First-principles data

When the O vacancy paired with Mg at the Si position (VO–MgSi) in α-quartz silica (P3221) is calculated with HSE06 (remark: the host may rearrange around Mg_Si(0)), the binding energy E_b ((Mg_Si-V_O)^0 from Mg_Si^0 + V_O^0, energy released on pairing) is 5.62 eV.
When O at the As position paired with Cu at the Ga position (OAs–CuGa) in zinc-blende gallium arsenide is calculated with r2SCAN, the binding energy E_b ((Cu_Ga-O_As)^0 from Cu_Ga^1- + O_As^1+, energy released on pairing) is 0.89 eV and the binding energy E_b ((Cu_Ga-O_As)^1- from Cu_Ga^2- + O_As^1+, energy released on pairing) is 1.17 eV.
We ran HSE06 on Si at the Ge position paired with P at the Ge position (SiGe–PGe) in alpha-quartz germania and found that its binding energy E_b ((P_Ge-Si_Ge)^1+ from P_Ge^1+ + Si_Ge^0, energy released on pairing) is -0.05 eV.
We ran r2SCAN on the S vacancy paired with Cl at the S position (VS–ClS) in zinc-blende ZnS (remark: the host may rearrange around Cl_S–v_S(0)) and found that its binding energy E_b ((Cl_S-V_S)^0 from Cl_S^1+ + V_S^1-, energy released on pairing) is 0.74 eV.
We ran r2SCAN on a native O interstitial paired with Si at the Hf position (O_i–Si_Hf) in ordered Hf0.5Zr0.5O2 (Pc) (ordered alloy) (remark: some electrons of Si_Hf–O_i(-4) may be the host's own; Si_Hf–O_i(-4) may not be converged; some electrons of Si_Hf(-2) may be the host's own) and found that its binding energy E_b ((Si_Hf-O_i)^4- from Si_Hf^2- + O_i^2-, energy released on pairing) is 0.23 eV.
When the O vacancy paired with Si at the Ga position (VO–SiGa) in beta-gallium(III) oxide (C2/m) is calculated with HSE06, the binding energy E_b ((Si_Ga-V_O)^1+ from Si_Ga^1+ + V_O^0, energy released on pairing) is -1.07 eV.
When a Li interstitial paired with Sc at the Ga position (Li_i–Sc_Ga) in wurtzite gallium nitride is calculated with HSE06, the binding energy E_b (Fermi level at the valence band maximum, energy released on pairing) is 0.10 eV, the binding energy E_b (Fermi level in the middle of the gap, energy released on pairing) is 0.10 eV, the binding energy E_b (Fermi level at the conduction band minimum, energy released on pairing) is 0.10 eV and the binding energy E_b (neutral pair from neutral constituents, energy released on pairing) is 0.10 eV.
We ran HSE06 on the Al vacancy paired with Ga at the Al position (VAl–GaAl) in theta-aluminum oxide and found that its binding energy E_b ((Ga_Al-V_Al)^0 from Ga_Al^0 + V_Al^0, energy released on pairing) is -0.17 eV, its binding energy E_b ((Ga_Al-V_Al)^1- from Ga_Al^0 + V_Al^1-, energy released on pairing) is -0.17 eV and its binding energy E_b ((Ga_Al-V_Al)^2- from Ga_Al^0 + V_Al^2-, energy released on pairing) is 0.14 eV.
We ran HSE06 on Na on Sn's site next to a vacancy of Sn in alpha-SnO (P4/nmm) and found that its binding energy E_b (Fermi level at the valence band maximum, energy released on pairing) is -0.17 eV, its binding energy E_b (Fermi level in the middle of the gap, energy released on pairing) is -0.17 eV, its binding energy E_b (Fermi level at the conduction band minimum, energy released on pairing) is -0.17 eV and its binding energy E_b (neutral pair from neutral constituents, energy released on pairing) is -0.17 eV.
When an O interstitial paired with the Si vacancy (O_i–V_Si) in 4H-silicon carbide (P63mc) is calculated with HSE06 (remark: v_Si–O_i(-2) can rearrange into a lower defect; v_Si–O_i can rearrange into a lower defect; v_Si(-4) may not be converged; v_Si can rearrange into a lower defect), the binding energy E_b (Fermi level at the conduction band minimum, energy released on pairing) is 0.63 eV.
When the Y vacancy paired with Ca at the Y position (VY–CaY) in bixbyite yttria is calculated with r2SCAN (remark: the host may rearrange around Ca_Y–v_Y(+1); the host may rearrange around v_Y(+2); a lower state of v_Y(+2) may be missing), the binding energy E_b ((Ca_Y-V_Y)^1+ from Ca_Y^1- + V_Y^2+, energy released on pairing) is 0.73 eV.
We ran HSE06 on the B vacancy paired with Mg at the B position (VB–MgB) in h-boron nitride (remark: Mg_B–v_B(-1) has rearranged away from the named sites; Mg_B–v_B can rearrange into a lower defect; v_B can rearrange into a lower defect) and found that its binding energy E_b (Fermi level in the middle of the gap, energy released on pairing) is 2.02 eV.